{"formula": "H2O on Si(111) terminated by one Cl atom per surface Si atom", "case": "intact molecule, surface coverage 0.87 nm^-2", "xc": "r2SCAN+rVV10", "adsorbate charge state from Bader charge analysis (net charge, electron gain negative) [e]": -0.01, "adsorption-induced change in vacuum level, ΔE_vac [eV]": 0.14}
{"formula": "HCl adsorbed on Mo(110)-(2×1)-O with 0.5 ML O in threefold hollows", "case": "intact molecule, surface coverage 0.89 nm^-2", "xc": "r2SCAN+rVV10", "remark": "at best metastable, as a reacted form is lower in r2SCAN+rVV10", "adsorbate charge state from Bader charge analysis (net charge, electron gain negative) [e]": 0.03, "Δφ upon adsorption [eV]": -0.22}
{"formula": "adsorbed InCl3 on hydroxylated bixbyite-type In2O3(111), 3.4 bridging OH/nm²", "case": "intact molecule, surface coverage 0.56 nm^-2", "xc": "r2SCAN+rVV10", "adsorbate charge state from Bader charge analysis (net charge, electron gain negative) [e]": -0.14, "adsorption-induced change in vacuum level, ΔE_vac [eV]": 1.19}
{"formula": "MgCp2 adsorbed on bare CoSi2(111), ending in a Si-Co-Si trilayer", "case": "intact molecule, surface coverage 0.91 nm^-2", "xc": "r2SCAN+rVV10", "remark": "partly dissociated, with a bond stretched by over 18%", "adsorbate charge state from Bader charge analysis (net charge, electron gain negative) [e]": 0.12, "Δφ upon adsorption [eV]": -1.57}
{"formula": "atomic H coadsorbed with 9.8 preadsorbed O atoms per nm² on Ru(0001)", "case": "slab cell with a surface area of 1.02 nm²", "xc": "rev-vdW-DF2", "sum of net atomic Bader charges over the adsorbate [e]": -0.18, "work function shift upon adsorption [eV]": -0.03, "largest harmonic frequency of the adsorbed species [cm-1]": 1252}
{"formula": "MoCl5 adsorbed on Co(0001), with a full layer of H in fcc hollows", "case": "coverage 1.19 per nm², intact", "xc": "r2SCAN+rVV10", "remark": "partly dissociated, with a bond stretched by over 18%", "adsorbate charge state from Bader charge analysis (net charge, electron gain negative) [e]": -0.61, "Δφ upon adsorption [eV]": 1.16, "unsigned net spin moment of the adsorbate by Hirshfeld population analysis [μ_B]": 2.09}
{"formula": "MoI2 on Si-terminated Mo3Si(110)", "xc": "rev-vdW-DF2", "sum of net atomic Bader charges over the adsorbate [e]": -0.33, "ΔΦ (after minus before adsorption) at one adsorbate per 1.35 nm² [eV]": 0.13, "largest harmonic frequency of the adsorbed species [cm-1]": 211}
{"formula": "SiHCl3 on clean β-Ga2O3(010)", "case": "intact molecule, surface coverage 0.73 nm^-2", "xc": "r2SCAN+rVV10", "remark": "the surface is metastable, as it has a lower form; at best metastable, as a reacted form is lower in r2SCAN+rVV10", "adsorbate charge state from Bader charge analysis (net charge, electron gain negative) [e]": 0.28, "adsorption-induced change in vacuum level, ΔE_vac [eV]": 0.76}
{"formula": "atomic O adsorbed on α-cristobalite SiO2(101) with 4.9 single silanols per nm²", "case": "at an adsorbate coverage of 0.61 per square nanometre", "xc": "r2SCAN+rVV10", "remark": "at best metastable, as a reacted form is lower in r2SCAN+rVV10; a bond of the surface opens", "adsorbate charge state from Bader charge analysis (net charge, electron gain negative) [e]": -0.83, "adsorption-induced change in vacuum level, ΔE_vac [eV]": -0.05, "unsigned net spin moment of the adsorbate by Hirshfeld population analysis [μ_B]": 0.00}
{"formula": "GaMe3 adsorbed on bare Ta(110)", "case": "coverage 0.81 per nm², intact", "xc": "r2SCAN+rVV10", "remark": "at best metastable, as a reacted form is lower in r2SCAN+rVV10", "adsorbate charge state from Bader charge analysis (net charge, electron gain negative) [e]": -0.81, "Δφ upon adsorption [eV]": -0.64}
{"formula": "GaMe3 adsorbed on bare β-Mo2N(001)", "case": "coverage 0.69 per nm², intact", "xc": "r2SCAN+rVV10", "remark": "the surface is metastable, as it has a lower form", "adsorbate charge state from Bader charge analysis (net charge, electron gain negative) [e]": -0.49, "Δφ upon adsorption [eV]": -0.26}
{"formula": "iPrOH adsorbed on hydroxylated anatase TiO2(001), with 4.7 terminal OH per nm²", "case": "intact molecule, surface coverage 0.78 nm^-2", "xc": "r2SCAN+rVV10", "remark": "the real surface's reconstruction is left out", "adsorbate charge state from Bader charge analysis (net charge, electron gain negative) [e]": 0.09, "adsorption-induced change in vacuum level, ΔE_vac [eV]": -0.60}
{"formula": "Ir(CH3C(O)CC(CH3)O)(CO)2 adsorbed on a (111)-oriented iridium substrate", "xc": "rev-vdW-DF2", "sum of net atomic Bader charges over the adsorbate [e]": -0.47, "ΔΦ (after minus before adsorption) at one adsorbate per 1.61 nm² [eV]": -0.51, "largest harmonic frequency of the adsorbed species [cm-1]": 3060}
{"formula": "CH3CHCH3/TiN(100) with mixed N/Ti termination", "xc": "rev-vdW-DF2", "sum of net atomic Bader charges over the adsorbate [e]": -0.53, "ΔΦ (after minus before adsorption) at one adsorbate per 1.07 nm² [eV]": 0.35, "largest harmonic frequency of the adsorbed species [cm-1]": 2982}
{"formula": "HCl adsorbed on Rh(111) precovered with 7.0 Cl per nm²", "case": "1.01 nm² cell", "xc": "rev-vdW-DF2", "sum of net atomic Bader charges over the adsorbate [e]": -0.02, "work function shift upon adsorption [eV]": 0.41, "largest harmonic frequency of the adsorbed species [cm-1]": 2559}
{"formula": "TiCl4 adsorbed at the bare (100) face of cubic TaN, distorted", "case": "intact molecule, surface coverage 0.65 nm^-2", "xc": "r2SCAN+rVV10", "remark": "the thin slab distorts; the surface is metastable, as it has a lower form", "adsorbate charge state from Bader charge analysis (net charge, electron gain negative) [e]": -1.10, "Δφ upon adsorption [eV]": 0.52}
{"formula": "ZnMe2 adsorbed on hydroxylated monoclinic HfO2(-111), with 2.3 terminal OH and 2.3 bridging OH per nm²", "case": "intact molecule, surface coverage 0.76 nm^-2", "xc": "r2SCAN+rVV10", "adsorbate charge state from Bader charge analysis (net charge, electron gain negative) [e]": 0.04, "adsorption-induced change in vacuum level, ΔE_vac [eV]": -0.13}
{"formula": "atomic oxygen on the bare TiC(100) surface", "case": "at an adsorbate coverage of 0.82 per square nanometre", "xc": "r2SCAN+rVV10", "adsorbate charge state from Bader charge analysis (net charge, electron gain negative) [e]": -1.16, "Δφ upon adsorption [eV]": 0.08, "unsigned net spin moment of the adsorbate by Hirshfeld population analysis [μ_B]": 0.00}
{"formula": "Al(dmap) adsorbed on Al-terminated θ-CuAl2(001)", "case": "dmap: 1-dimethylamino-2-propoxide", "xc": "rev-vdW-DF2", "sum of net atomic Bader charges over the adsorbate [e]": 0.04, "ΔΦ (after minus before adsorption) at one adsorbate per 1.46 nm² [eV]": -1.28, "largest harmonic frequency of the adsorbed species [cm-1]": 3036}
{"formula": "atomic N adsorbed on Al-terminated RuAl(100)", "xc": "rev-vdW-DF2", "sum of net atomic Bader charges over the adsorbate [e]": -2.19, "ΔΦ (after minus before adsorption) at one adsorbate per 1.07 nm² [eV]": 0.26, "largest harmonic frequency of the adsorbed species [cm-1]": 422}
{"formula": "Cu(111) with adsorbed CCO", "xc": "rev-vdW-DF2", "sum of net atomic Bader charges over the adsorbate [e]": -0.63, "ΔΦ (after minus before adsorption) at one adsorbate per 0.9 nm² [eV]": 0.42, "largest harmonic frequency of the adsorbed species [cm-1]": 2073}
{"formula": "Si3H8 on Si-terminated TaSi2(10-12) with 6.5 I atoms per nm² preadsorbed", "case": "slab cell with a surface area of 1.53 nm²", "xc": "rev-vdW-DF2", "remark": "the surface itself rearranges; an adsorbed state may be short-lived; it may split as it lands; the search may have missed a lower arrangement of the layer", "sum of net atomic Bader charges over the adsorbate [e]": -0.02, "work function shift upon adsorption [eV]": -0.04, "largest harmonic frequency of the adsorbed species [cm-1]": 2155}
{"formula": "NF3 adsorbed on fluorinated monoclinic ZrO2(-111), with 18.0 F per nm²", "case": "coverage 0.75 per nm², intact", "xc": "r2SCAN+rVV10", "remark": "the surface is metastable, as it has a lower form", "adsorbate charge state from Bader charge analysis (net charge, electron gain negative) [e]": 0.01, "adsorption-induced change in vacuum level, ΔE_vac [eV]": -0.12}
{"formula": "Rh(C2H4)Cp adsorbed on Al/Rh-terminated RhAl(110)", "xc": "rev-vdW-DF2", "sum of net atomic Bader charges over the adsorbate [e]": -1.14, "ΔΦ (after minus before adsorption) at one adsorbate per 1.01 nm² [eV]": -0.95, "largest harmonic frequency of the adsorbed species [cm-1]": 3141}
{"formula": "NH2 on a hydroxylated hexagonal La2O3(0001) slab with 10.0 surface OH per nm²", "case": "intact molecule, surface coverage 0.83 nm^-2", "xc": "r2SCAN+rVV10", "remark": "one of several forms of this termination; the surface is metastable, as it has a lower form", "adsorbate charge state from Bader charge analysis (net charge, electron gain negative) [e]": -0.16, "adsorption-induced change in vacuum level, ΔE_vac [eV]": 0.20, "unsigned net spin moment of the adsorbate by Hirshfeld population analysis [μ_B]": 0.77}
{"formula": "C2 adsorbed on Si-terminated ZrSi2(021) (axes c < a < b)", "xc": "rev-vdW-DF2", "sum of net atomic Bader charges over the adsorbate [e]": -2.30, "ΔΦ (after minus before adsorption) at one adsorbate per 0.92 nm² [eV]": -0.15, "largest harmonic frequency of the adsorbed species [cm-1]": 1738}
{"formula": "CH3N(C)CH2CH(CH2)O adsorbed on Ni(111)", "xc": "rev-vdW-DF2", "sum of net atomic Bader charges over the adsorbate [e]": -0.88, "ΔΦ (after minus before adsorption) at one adsorbate per 0.85 nm² [eV]": -1.52, "largest harmonic frequency of the adsorbed species [cm-1]": 3027}
{"formula": "Ti(CH3CH(CH2)CH3)I3 adsorbed on Al-terminated γ-TiAl(110)", "xc": "rev-vdW-DF2", "sum of net atomic Bader charges over the adsorbate [e]": -1.55, "ΔΦ (after minus before adsorption) at one adsorbate per 1.37 nm² [eV]": 0.11, "largest harmonic frequency of the adsorbed species [cm-1]": 3010}
{"formula": "WHF5 adsorbed on W(110)", "xc": "rev-vdW-DF2", "remark": "some starts fell apart, so it may be short-lived", "sum of net atomic Bader charges over the adsorbate [e]": -1.72, "ΔΦ (after minus before adsorption) at one adsorbate per 1.14 nm² [eV]": 0.77, "largest harmonic frequency of the adsorbed species [cm-1]": 1380}
{"formula": "CCHCHCHCC/t-WSi2(112) (Si-terminated)", "xc": "rev-vdW-DF2", "sum of net atomic Bader charges over the adsorbate [e]": -3.70, "ΔΦ (after minus before adsorption) at one adsorbate per 1.24 nm² [eV]": -0.39, "largest harmonic frequency of the adsorbed species [cm-1]": 3030}
{"formula": "Al(CH3)3F/IrAl(110) with mixed Al/Ir termination", "xc": "rev-vdW-DF2", "sum of net atomic Bader charges over the adsorbate [e]": 0.03, "ΔΦ (after minus before adsorption) at one adsorbate per 1.02 nm² [eV]": -0.49, "largest harmonic frequency of the adsorbed species [cm-1]": 3029}
{"formula": "atomic H adsorbed on fluorinated α-Al2O3(0001), with 15.3 bridging F per nm²", "case": "at an adsorbate coverage of 0.73 per square nanometre", "xc": "r2SCAN+rVV10", "adsorbate charge state from Bader charge analysis (net charge, electron gain negative) [e]": 0.01, "adsorption-induced change in vacuum level, ΔE_vac [eV]": 0.01, "unsigned net spin moment of the adsorbate by Hirshfeld population analysis [μ_B]": 0.94}